Simulation summary

Crystal	Space group	Method	Result
Cr₃Mn₃O₁₆W₂	P1	r²SCAN+U	electrons per atom (filled shells, O 2p) 4.9; band centre from the valence band top (filled shells, O 2p) -4.19 eV
MnRh2Ir	I4/mmm	r2SCAN meta-GGA	electrons per atom (filled shells, Mn 3d) 5.5; band centre from the Fermi level (filled shells, Mn 3d) -3.00 eV; electrons per atom (filled shells, Rh 4d) 8.3; band centre from the Fermi level (filled shells, Rh 4d) -3.04 eV; electrons per atom (filled shells, Ir 5d) 7.9; band centre from the Fermi level (filled shells, Ir 5d) -3.43 eV
La₂Sc₃Si₄	P2₁/c	r2SCAN meta-GGA	electrons per atom (filled shells, La 5d) 2.3; band centre from the Fermi level (filled shells, La 5d) -2.32 eV; electrons per atom (filled shells, La 4f) 0.2; band centre from the Fermi level (filled shells, La 4f) -1.67 eV; electrons per atom (filled shells, Sc 3d) 1.8; band centre from the Fermi level (filled shells, Sc 3d) -1.68 eV
Al₄Ni₂Sc	Pnma	r2SCAN meta-GGA	electrons per atom (filled shells, Sc 3d) 2.0; band centre from the Fermi level (filled shells, Sc 3d) -2.00 eV; electrons per atom (filled shells, Ni 3d) 8.9; band centre from the Fermi level (filled shells, Ni 3d) -2.29 eV; electrons per atom (filled shells, Al 3p) 2.3; band centre from the Fermi level (filled shells, Al 3p) -3.53 eV
Ce3IrI3	I4132	r²SCAN+rVV10	electrons per atom (filled shells, Ce 5d) 2.1; band centre from the Fermi level (filled shells, Ce 5d) -2.80 eV; electrons per atom (filled shells, Ce 4f) 1.2; band centre from the Fermi level (filled shells, Ce 4f) -0.47 eV; electrons per atom (filled shells, Ir 5d) 7.9; band centre from the Fermi level (filled shells, Ir 5d) -2.88 eV
Bi₄EuHg₂Yb	I4mm	r²SCAN+rVV10	electrons per atom (filled shells, Eu 5d) 1.9; electrons per atom (filled shells, Eu 4f) 6.9; band centre from the Fermi level (filled shells, Eu 4f) -0.55 eV; electrons per atom (filled shells, Yb 5d) 2.0; electrons per atom (filled shells, Yb 4f) 13.8; band centre from the Fermi level (filled shells, Yb 4f) -0.48 eV
Au₃Sb₄Tm₃	I4̄3d	r2SCAN meta-GGA	electrons per atom (filled shells, Tm 5d) 2.1; band centre from the valence band top (filled shells, Tm 5d) -2.75 eV; electrons per atom (filled shells, Au 5d) 9.6; band centre from the valence band top (filled shells, Au 5d) -5.36 eV; electrons per atom (filled shells, Sb 5s) 1.6; band centre from the valence band top (filled shells, Sb 5s) -9.29 eV
Co₃Mn₃O₁₆Sb₂	P1	r²SCAN+U	electrons per atom (filled shells, Sb 5p) 1.0; band centre from the valence band top (filled shells, Sb 5p) -5.13 eV; electrons per atom (filled shells, O 2p) 4.9; band centre from the valence band top (filled shells, O 2p) -3.03 eV
AmC₂NaO₆	Pmc2₁	r2SCAN meta-GGA	electrons per atom (filled shells, O 2p) 4.7; band centre from the valence band top (filled shells, O 2p) -4.52 eV
C₁₈H₁₂FNO₃	P1̄	r²SCAN+rVV10	electrons per atom (filled shells, N 2p) 3.3; band centre from the valence band top (filled shells, N 2p) -4.75 eV; electrons per atom (filled shells, F 2p) 5.2; band centre from the valence band top (filled shells, F 2p) -6.32 eV
Ca₂CmSbO₆	Pc	r2SCAN meta-GGA	electrons per atom (filled shells, Cm 6d) 1.2; band centre from the valence band top (filled shells, Cm 6d) -2.76 eV; electrons per atom (filled shells, Cm 5f) 7.1; band centre from the valence band top (filled shells, Cm 5f) -0.78 eV; electrons per atom (filled shells, Sb 5s) 0.7; band centre from the valence band top (filled shells, Sb 5s) -7.64 eV
FePS₃	C2/m	r²SCAN+rVV10	electrons per atom (filled shells, Fe 3d) 6.4; band centre from the valence band top (filled shells, Fe 3d) -3.16 eV; electrons per atom (filled shells, P 3p) 2.9; electrons per atom (filled shells, S 3p) 4.6; band centre from the valence band top (filled shells, S 3p) -3.75 eV
Mn3Fe3(PO4)4	P21	r²SCAN+U	electrons per atom (filled shells, Mn 3d) 5.2; band centre from the valence band top (filled shells, Mn 3d) -2.57 eV; electrons per atom (filled shells, Fe 3d) 6.2; band centre from the valence band top (filled shells, Fe 3d) -3.22 eV; electrons per atom (filled shells, P 3p) 1.0; band centre from the valence band top (filled shells, P 3p) -6.59 eV
I₈K₆Sr	Fm3̄m	r²SCAN+rVV10	electrons per atom (filled shells, K 3p) 6.0; band centre from the valence band top (filled shells, K 3p) -12.25 eV; electrons per atom (filled shells, I 5p) 5.7; band centre from the valence band top (filled shells, I 5p) -0.62 eV
Ca₂InIr₅Si₂	P4/mbm	r2SCAN meta-GGA	electrons per atom (filled shells, Si 3p) 2.8; band centre from the Fermi level (filled shells, Si 3p) -4.74 eV
Ga₄Pt₃Sr₂Zn	P4̄m2	r2SCAN meta-GGA	electrons per atom (filled shells, Pt 5d) 9.1; band centre from the Fermi level (filled shells, Pt 5d) -3.48 eV; electrons per atom (filled shells, Zn 3d) 10; band centre from the Fermi level (filled shells, Zn 3d) -7.61 eV; electrons per atom (filled shells, Ga 4s) 1.4; band centre from the Fermi level (filled shells, Ga 4s) -6.57 eV
Sr5Al5Sn	P-6m2	r2SCAN meta-GGA	electrons per atom (filled shells, Al 3p) 2.6; band centre from the Fermi level (filled shells, Al 3p) -2.26 eV; electrons per atom (filled shells, Sn 5s) 1.7; band centre from the Fermi level (filled shells, Sn 5s) -6.67 eV; electrons per atom (filled shells, Sn 5p) 4.2; band centre from the Fermi level (filled shells, Sn 5p) -1.19 eV
Li₃MnSe₆U₂	C2/m	r2SCAN meta-GGA	electrons per atom (filled shells, Mn 3d) 5.3; band centre from the Fermi level (filled shells, Mn 3d) -3.89 eV; electrons per atom (filled shells, U 6d) 2.3; electrons per atom (filled shells, U 5f) 3.0; band centre from the Fermi level (filled shells, U 5f) -0.91 eV; electrons per atom (filled shells, Se 4p) 4.7
Ti2WGe6	C222	r2SCAN meta-GGA	electrons per atom (filled shells, Ti 3d) 3.1; band centre from the Fermi level (filled shells, Ti 3d) -1.94 eV; electrons per atom (filled shells, W 5d) 5.2; band centre from the Fermi level (filled shells, W 5d) -2.81 eV; electrons per atom (filled shells, Ge 4s) 1.4; band centre from the Fermi level (filled shells, Ge 4s) -8.81 eV
C11H17N3O3	Pc	r²SCAN+rVV10	electrons per atom (filled shells, N 2p) 3.3; band centre from the valence band top (filled shells, N 2p) -5.35 eV
K₂N₂Rh	P3̄m1	r2SCAN meta-GGA	electrons per atom (filled shells, K 3p) 6.0; band centre from the Fermi level (filled shells, K 3p) -16.00 eV; electrons per atom (filled shells, Rh 4d) 8.1; band centre from the Fermi level (filled shells, Rh 4d) -2.34 eV; electrons per atom (filled shells, N 2p) 3.4; band centre from the Fermi level (filled shells, N 2p) -6.80 eV
CoLi₂O₄Tl	I4̄2m	r²SCAN+U	electrons per atom (filled shells, O 2p) 5.1; band centre from the valence band top (filled shells, O 2p) -2.55 eV
EuF₆Ti	Fm3̄m	r2SCAN meta-GGA	electrons per atom (filled shells, F 2p) 5.5; band centre from the valence band top (filled shells, F 2p) -6.55 eV
La₂N₅NbTa	Cmc2₁	r2SCAN meta-GGA	electrons per atom (filled shells, La 5d) 1.4; band centre from the Fermi level (filled shells, La 5d) -4.05 eV; electrons per atom (filled shells, La 4f) 0.2; band centre from the Fermi level (filled shells, La 4f) -3.17 eV; electrons per atom (filled shells, Ta 5d) 2.8; band centre from the Fermi level (filled shells, Ta 5d) -4.57 eV
Ba7InBi2O2	I4/mmm	r²SCAN+rVV10	electrons per atom (filled shells, Ba 5p) 5.9; band centre from the Fermi level (filled shells, Ba 5p) -14.16 eV; electrons per atom (filled shells, In 5s) 1.6; band centre from the Fermi level (filled shells, In 5s) -4.76 eV; electrons per atom (filled shells, In 5p) 3.3; band centre from the Fermi level (filled shells, In 5p) -0.58 eV
CoPt₉Sn₂	P4/mmm	r2SCAN meta-GGA	electrons per atom (filled shells, Co 3d) 7.5; band centre from the Fermi level (filled shells, Co 3d) -3.10 eV; electrons per atom (filled shells, Pt 5d) 9.0; band centre from the Fermi level (filled shells, Pt 5d) -3.44 eV; electrons per atom (filled shells, Sn 5s) 1.4; band centre from the Fermi level (filled shells, Sn 5s) -8.14 eV
AlCl₆Sc	C2	r²SCAN+rVV10	electrons per atom (filled shells, Sc 3d) 1.5; electrons per atom (filled shells, Al 3p) 1.5; electrons per atom (filled shells, Cl 3p) 5.4; band centre from the valence band top (filled shells, Cl 3p) -1.57 eV
HoFe2Ge2	I4/mmm	r2SCAN meta-GGA	electrons per atom (filled shells, Ge 4p) 3.2; band centre from the Fermi level (filled shells, Ge 4p) -3.48 eV
C₁₂H₁₂O₃	P1̄	r²SCAN+rVV10	electrons per atom (filled shells, C 2p) 2.8; band centre from the valence band top (filled shells, C 2p) -5.07 eV; electrons per atom (filled shells, H 1s) 0.7; band centre from the valence band top (filled shells, H 1s) -5.58 eV; electrons per atom (filled shells, O 2p) 4.6; band centre from the valence band top (filled shells, O 2p) -4.19 eV
C₇H₈ClNO₆	P1̄	r²SCAN+rVV10	electrons per atom (filled shells, C 2p) 2.7; band centre from the valence band top (filled shells, C 2p) -4.17 eV; electrons per atom (filled shells, H 1s) 0.6; band centre from the valence band top (filled shells, H 1s) -6.06 eV; electrons per atom (filled shells, O 2p) 4.7; band centre from the valence band top (filled shells, O 2p) -3.19 eV
InSc₂Sn	P4/mmm	r2SCAN meta-GGA	electrons per atom (filled shells, Sn 5s) 1.4; band centre from the Fermi level (filled shells, Sn 5s) -7.88 eV; electrons per atom (filled shells, Sn 5p) 3.0; band centre from the Fermi level (filled shells, Sn 5p) -3.02 eV
BClO₇Tm₄	P2₁/c	r2SCAN meta-GGA	electrons per atom (filled shells, Tm 5d) 1.2; band centre from the valence band top (filled shells, Tm 5d) -2.40 eV; electrons per atom (filled shells, B 2p) 1.0; band centre from the valence band top (filled shells, B 2p) -4.71 eV; electrons per atom (filled shells, O 2p) 4.9; band centre from the valence band top (filled shells, O 2p) -2.01 eV